DFT results

CdMg$_2$Te$_3$ in Cc, #9 by AMSET without the carriers' screening of phonons (r2SCAN's bands fitted to HSE06's, with spin-orbit coupling) => AMSET electron drift mobility at T = 600 K 94 cm²/Vs, maximum n-type power factor at 600 K (AMSET) 3.7 μW/(cm K²), S (AMSET, n$_e$ = 10¹⁹ cm⁻³, T = 600 K) -176 uV/K, zT_max (n-type, 600 K, assumed κ$_{lat}$) 0.19, electron mobility μ$_e$ at 600 K along the second-highest-mobility axis (AMSET) 92 cm²/Vs, electron POP scattering rate at 600 K (undoped crystal) 95.8 per ps